vdW-DF-cx gives the (100) surface of Sr2O5I in C2 (9.1 Å film) (remark: doubtful: it includes the strain energy of another functional's geometry) a surface energy of 1.02 J m⁻².
PBEsol predicts that a (110)-oriented surface of TaNbMoMn in F-43m (film thickness 8.8 Å) has a surface energy of 2.96 J m⁻².